Simulation summary

| compound | symmetry | system | functional | remark | result |
|---|---|---|---|---|---|
| reaction Ta((CH3)3CN)(N(CH3)2)(NH3)* → Ta((CH3)3CN)(N(CH3)2)* + NH3* on N-terminated ε-TaN(10-11) | - | - | harmonic transition-state theory on r²SCAN+rVV10//rev-vdW-DF2 | the same calculation in rev-vdW-DF2 missed its lab check on barriers | log10 of the forward rate constant in s⁻¹ at 200 °C 5.1; log10 of the forward rate constant in s⁻¹ at 300 °C 6.7; log10 of the forward rate constant in s⁻¹ at 400 °C 7.9; log10 of the reverse rate constant in s⁻¹ at 300 °C, per site at unit coverages 2.4 |
| carbon–copper neutral-atom pair in isolation | - | lowest state found, E(AB) − E(A) − E(B) | scalar-relativistic ωB97M-V | not checked against measurements | V(r = 0.125 Å) 8462.9 eV; V(r = 0.15 Å) 6129.2 eV; V(r = 0.2 Å) 3475.9 eV; V(r = 0.25 Å) 2138.7 eV; V(r = 0.3 Å) 1410.4 eV; V(r = 0.35 Å) 981.7 eV |
| AlI₃* → AlI₂* + I* on IrAl(110) | - | - | non-spin-polarized r²SCAN+rVV10//rev-vdW-DF2 | the same calculation in rev-vdW-DF2 missed its lab check; these minima needn't be the lowest | Ea,fwd (from the adjacent pre-TS minimum) 0.009 eV; Ea,rev from the local minimum directly following the TS 0.112 eV |
| CH₃OH* → CH₂OH* + H* on C49 TiSi₂(021) (Si-terminated, a < c < b setting) | - | - | harmonic transition-state theory on RPBE//rev-vdW-DF2 | - | log10 of the forward rate constant in s⁻¹ at 200 °C -4.4; log10 of the forward rate constant in s⁻¹ at 300 °C -1.6; log10 of the forward rate constant in s⁻¹ at 400 °C 0.3; log10 of the reverse rate constant in s⁻¹ at 300 °C, per site at unit coverages -3.2; log10 of the probability of reaction per surface impingement from the gas at 300 °C -17.4 |
| HexSH adsorbed on TiN(111), with a full layer of NH in the places of the next N | - | coverage 0.68 per nm², intact | r²SCAN+rVV10 | an idealized termination | shortest hydrogen bond donated by surface N-H groups, H···S distance 2.67 Å |
| OH⁻-induced rupture of the Si–Cl bond of Si(OH)₃-Cl in aqueous media | - | with 3 extra water molecules treated explicitly, 1 mol L⁻¹ etchant, direct pathway involving no adduct | ωB97M-V/SMD//B3LYP-D4 | this method missed its lab check | ΔE‡_elec(gas) contribution to ΔG‡ (25 °C) 50.1 kJ/mol; implicit-solvent correction to the activation free energy at 25 °C -4.8 kJ/mol; ZPE part of the Gibbs barrier (25 °C) -5.3 kJ/mol; thermal contribution to the activation enthalpy (excluding zero-point energy) at 25 °C 2.5 kJ/mol; entropy term (-TΔS) of the free energy barrier at 25 °C -6.3 kJ/mol |
| ZrO₂:Lu,Ta (3.12 and 3.12 cat%, respectively) in the monoclinic P21/c phase | - | σ = 0, single SQS configuration, Zr₃₀LuTaO₆₄ | r²SCAN+rVV10 | - | density 6.104 g/cm3; effective phonon frequency of the polar modes 347 cm^-1 |
| a-InGaZnO₄ (cooling rate 270 K/ps) | - | O atom (bonded to 2 In and 1 Ga; to 3 In and 1 Ga without the defect; 3.62 Å from the defect) at an O vacancy (charge +2; the missing O was bonded to 1 In, 1 Ga and 1 Zn; nearest metals Zn at 2.1 Å, In at 2.5 Å, Ga at 3.0 Å, Ga at 3.1 Å and Ga at 3.5 Å) | LAK on r²SCAN geometries | such values missed their lab check; a learned potential made the glass | C_Q(¹⁷O) 3.90 MHz |
| C on an interfacial Si site (coincidence interface, Si-terminated CoSi₂(111) / N-terminated WC-type TaN(0001)) | - | 1 solute per 0.86 nm², 7:12 surface unit cell match, twist angle 10.9°, TaN strain -2.2% and -2.2% | r2SCAN meta-GGA | this method missed its lab check; an idealized interface, with no sites tried inside the TaN; a lower structure may exist; the clean interface may be only metastable; the conductor would break within itself first; the fracture surfaces are metastable | Rice-Wang change in work of separation per solute atom, solute on the CoSi₂ fracture surface (negative if embrittling) 0.25 eV; segregation-induced change in W_sep per unit area (solute staying on the CoSi₂ fracture surface) 0.05 J/m² |
| amorphous In-Ga-Zn oxide (In:Ga:Zn = 4:2:3) | - | In atom (neighbours O at 2.07, 2.12, 2.18 and 2.19 Å; H at 1.78 Å; nearest metal Zn at 3.20 Å; 1.78 Å from the defect) at interstitial H (charge -1; as H on metal; nearest metals In at 1.8 Å, Zn at 1.8 Å, Ga at 2.8 Å, In at 2.9 Å and Zn at 3.0 Å) | HSE06 on r²SCAN geometries | such values missed their lab check, which had only other elements; a learned potential made the glass; usually not the lowest form at this charge; the sign means little, as η is near 1 | ¹¹⁵In NQCC (C_Q) -228 MHz; EFG asymmetry parameter η 0.95 |
| InGaZnO4 (R3m) with Al on 11.1% of the Zn sites (1.4×10²¹ cm⁻³) | - | crystal with Ga and Zn in separate layers, periodic array of neutral dopants, at the undoped r2SCAN lattice, no spin-orbit coupling | HSE06 on r²SCAN geometries | not checked against measurements | penetration of the Fermi level into the rigid conduction band of the undoped host filled with as many electrons 1.329 eV; rigid-band density of states at the Fermi level of the undoped host at the same electron concentration 2e+21 per eV per cm³ |
| a regular N atom near the interface of nitrided SiO2 on the polar faces of 4H-SiC | - | 1.1 Å into the amorphous SiO2 from interface 1, the Si face, (0001), of 4H-SiC against nitrided SiO2, total charge +1, reaction: H in a bond of the channel → H on the interface's N | HSE06 + transition-state theory with a kT/h prefactor | one path at one site in one model; not checked against measurements | lg(kf/s⁻¹), ZPE-corrected, at 125 °C 8.7; lg(kf/s⁻¹), ZPE-corrected, at 400 °C 10.6 |
| gas-phase bond fission of IrFCl₂ yielding IrCl₂ + F | - | - | ωB97M-V//ωB97X-D3(BJ) | not checked against measurements | BDE at 0 K 3.12 eV |
| sodium–xenon neutral-atom pair in isolation | - | lowest electronic state found, unrestricted calculation | scalar-relativistic r²SCAN | - | difference between the numbers of majority- and minority-spin electrons at 3.5 Å 1; difference between the numbers of majority- and minority-spin electrons at 3.75 Å 1 |
| CH₃C(CH)N/Mo(110) | - | - | r²SCAN+rVV10//rev-vdW-DF2 | the same calculation in rev-vdW-DF2 missed its lab check | ΔE_form with CH₄, NH₃ and H₂ gases as the energy reference 1.31 eV |
| silicon | - | defect pair of a substitutional Au atom and a substitutional B atom, charge +1, spin 1/2, about C3v symmetry, nucleus: Au with 1 B at 2.23 Å and 3 Si at 2.51 Å, part of the defect, 2.23 Å from the atom with the most spin | HSE06 hybrid DFT | transition-metal guests' couplings missed their lab check; sensitive to the k-mesh | A_iso(¹⁹⁷Au) 93.2 MHz; b(¹⁹⁷Au) (A∥ = A_iso + 2b) 17.1 MHz |
| m-hafnium oxide | - | defect pair of a N-on-O substitution and a Si-on-Hf substitution, charge 0, spin 1/2, on the O site with 4 Hf at a mean 2.20 Å, about C1 symmetry, nucleus: O with 3 Hf at 2.06 to 2.15 Å, 2.39 Å from the atom with the most spin | DD-PBE0 on HSE06 geometries | this charge is never the stable one | isotropic ¹⁷O hyperfine constant A_iso -49.9 MHz; anisotropic ¹⁷O hyperfine coupling constant b (A∥ = a + 2b) -25.5 MHz; ¹⁷O CQ -1.31 MHz; spin-up minus spin-down electron count in the atom's Voronoi cell 0.151 electrons |
| disilicon dinitride oxide | - | PKA on the O sublattice, sinoite structure, c < b < a, PKA bonded to 2 Si, 200-atom supercell, 0 K, recoil along [0.34 -0.12 -1], 70° from the direction to a bonded neighbor, impact parameter 0.9 Å with the N atom 3.4 Å ahead, single trajectory, PKA energy 10.9 eV | r²SCAN molecular dynamics | - | potential energy increase ΔU with respect to the ideal lattice after 2.94 fs 0.87 eV; potential energy increase ΔU with respect to the ideal lattice after 3.92 fs 1.36 eV; potential energy increase ΔU with respect to the ideal lattice after 5.91 fs 2.32 eV; potential energy increase ΔU with respect to the ideal lattice after 9.06 fs 3.81 eV; potential energy increase ΔU with respect to the ideal lattice after 12.5 fs 5.42 eV; potential energy increase ΔU with respect to the ideal lattice after 19.35 fs 7.65 eV |
| As substituting for one Ni atom at a depth of 1.4 Å in Al-terminated NiAl(100) | - | - | BEEF-vdW on rescaled rev-vdW-DF2 geometries | the same calculation in rev-vdW-DF2 missed its lab check on pure metals; the clean slab may be magnetic; metastable, as the impurity lies over 1 eV lower away from the site | substitutional formation energy E_f (μ_As from gaseous AsH₃ minus 3/2 H₂, μ_Ni from ferromagnetic solid Ni) 1.70 eV |
| intermediate of the gas-phase reaction HfCpCl3 + HOSiH2OSiH2OH → Hf(OSiH2OSiH2OH)Cl3 + CpH | - | singlet, whose only reacting bonds are the old Hf-C and the old H-O and the new Hf-O and the new H-C; path: direct proton transfer from the second OH; second reactant: a molecular model of a pair of neighbouring silanols; surface modeled: silica | PW6B95-D3(BJ)//ωB97X-D3(BJ) | not checked against measurements | relative enthalpy at 298 K (vs. separated reactants) -74.0 kJ/mol |
| wet-chemical oxidation of the Ge-Ge bond in a Ge(GeH₃)₃-GeH₃ cluster representing germanium by aqueous HO₂⁻ | - | explicit solvation by 3 extra waters, 1 molar etchant, oxidation in more than one elementary step | ωB97M-V/SMD//B3LYP-D4 | this method missed its lab check; ωB97M-V's barriers for Ge and SiGe are far above those from measured etch rates | ΔE‡_elec(gas) contribution to ΔG‡ (25 °C) -36.5 kJ/mol; implicit-solvent correction to the activation free energy at 25 °C 96.4 kJ/mol; ZPE part of the Gibbs barrier (25 °C) 2.3 kJ/mol; thermal contribution to the activation enthalpy (excluding zero-point energy) at 25 °C 3.3 kJ/mol; entropy term (-TΔS) of the free energy barrier at 25 °C 47.1 kJ/mol |
| gaseous TaCl3(OH)⁺ | - | singlet, cation of: trichloro(hydroxo)tantalum | ωB97X-D3(BJ) | - | Ta Hirshfeld charge 0.86 e; Hirshfeld charge per Cl atom 0.04 e; Hirshfeld charge of the hydroxo ligand 0.03 e |
| amorphous InGaZnO_x (In/Ga/Zn molar ratio 1/3/2) | - | In atom (bonded to 5 O; 2.67 Å from the defect) at interstitial H (charge +1; as a hydroxyl; nearest metals Ga at 2.4 Å, In at 2.7 Å, In at 2.7 Å, Ga at 3.0 Å and Zn at 3.3 Å) | r2SCAN meta-GGA | not checked against measurements; a learned potential made the glass; without the cell's charged background, about 0.2 eV higher per unit of positive charge; with the core hole its sign may differ | In 1s binding energy shift without final-state effects, relative to the In average in the defect-free film 0.18 eV; initial-state In 1s core-level binding energy shift relative to the same atom in the defect-free structure 0.38 eV |
| clean (0001)-oriented α-Al₂O₃ surface | - | F atom (bonded to C; one of 3 alike) of intact adsorbed CF4, adsorbed at a surface density of 0.73 × 10¹⁴ per cm² | r²SCAN ΔSCF on r²SCAN+rVV10 geometries | not checked against measurements | ΔEB(F 1s) relative to C-bonded F in CF₄ gas -0.06 eV; initial-state part of BE(F 1s) − BE(1s of C-bonded F in CF₄ gas) 0.96 eV; F 1s core-level shift minus its initial-state part, relative to F bonded to C in gas-phase CF₄ -1.02 eV |
| bare W(110) | - | C atom (in CH3; bonded to 3 H, and to 3 W of the surface) of the adsorbed product of the step SiMe3* → SiMe2* + Me* (earlier: SiMe3(NMe2) dissociates at its bond to NMe2), coverage 0.88 per nm² | RPBE ΔSCF on r²SCAN+rVV10 geometries | not checked against measurements; the product may have lower forms | C 1s core-level shift vs. C bound to 3 H and Si in gas-phase DMATMS after adding the work function of the adsorbate-free surface -0.42 eV |
| monoclinic ZrO2 | P21/c | N on O's site, charge 0, spin 1/2, on the O site with 3 Zr at a mean 2.09 Å, about C1 symmetry, nucleus: Zr with 6 O at 2.05 to 2.27 Å and 1 N at 2.12 Å, 2.12 Å from the atom with the most spin | DD-PBE0 on HSE06 geometries | this charge is never the stable one; the isotropic part lacks core polarization | ⁹¹Zr anisotropic hyperfine coupling constant b (A∥ = a + 2b) -0.89 MHz |
| the gas-phase dissociative electron attachment e⁻ + InCl2Br → InCl2⁻ + Br | - | - | PBE0-D3(BJ)//ωB97X-D3(BJ) | not checked against measurements | minimum energy thermochemically required for the reaction at 0 K -0.08 eV |
| the aqueous reaction CH3C(O)OOH + GeH(OH)(GeH3)2 → CH3COOH + GeH(OH)(GeH3)(OGeH3) | - | undissociated molecules at 1 mol/L in pure water, no explicit solvent | ωB97M-V/C-PCM//B3LYP-D4 | checked against only a few measurements | free-energy change ΔG from reactants to products at 25 °C -363.6 kJ/mol |
| Si₀.₅Ge₀.₅(100)(2×1) with two H per dimer (one on each atom) | - | etch step (*GeH)(*Si)2Si(OH) + H2O(g) → (*Si)2Si(OH)2 + *GeH2 (H2O breaking the Si-Ge dimer bond), reactant geometry at Si: r(Si–O) = 1.66, r(Si–Si) = 2.35 and 2.36, r(Si–Ge) = 2.47 Å, scissile bond 2.47 Å, A_cell = 1.22 nm² | transition-state theory on RPBE//r²SCAN+rVV10 | r2SCAN+rVV10 missed its lab check on barriers; one random arrangement of the alloy | log10 of the forward rate per vacant site (s⁻¹) from the gas at a reactant partial pressure of 1 Torr and 25 °C -19.3; log10 of the forward rate per vacant site (s⁻¹) from the gas at a reactant partial pressure of 1 Torr and 250 °C -10.1; log10 of the forward rate per vacant site (s⁻¹) from the gas at a reactant partial pressure of 1 Torr and 600 °C -5.1 |
| orthorhombic HfO₂ (Pbcn, nonpolar) with cation substitution levels of 3.12% Y and 3.12% Gd and a compensating O-site vacancy fraction of 1.56% | - | σ = 0, single SQS configuration, Hf₃₀YGdO₆₃ | r²SCAN+rVV10 | - | unit-cell volume per cation site 36.39 Å³ |
| reaction Rh(acac)(CO)2* → Rh(CH3C(O)CHC(CH2)O)(CO)2* + H* on Rh(111) precovered with 5.7 NH per nm² | - | 1.57 nm² cell, acac: acetylacetonate | r²SCAN+rVV10//rev-vdW-DF2 | the same calculation in rev-vdW-DF2 missed its lab check on clean surfaces' barriers; the barrier may be too high, as the path starts above the reactants' lowest state; the slab's lower magnetic state isn't used | forward activation barrier from the adsorbed reactant 0.53 eV; transition-state energy relative to the gas-phase reactant -2.41 eV; change in transition-state energy from the clean surface, with both energies relative to the gas 1.21 eV |
| Ru(0001), with a full layer of H in fcc hollows | - | band of the in-plane vibration of H bonded to three Ru (the higher in wavenumber of 2 such; 6 modes per cell), lateral cell size 1.0 nm² | rev-vdW-DF2 | not checked against measurements | out-of-plane IR intensity per cell 0.0 km/mol |